Calculated properties

wurtzite GaN with Zn on 25% of the cation sites and Zr on 25% of the cation sites, stress-free, one quasi-random Ga24Zn12Zr12N48 cell / PBEsol (remark: not checked against measurements) / static relative permittivity ε_r normal to c at constant strain: 12.71 / ε_33^S (static): 24.59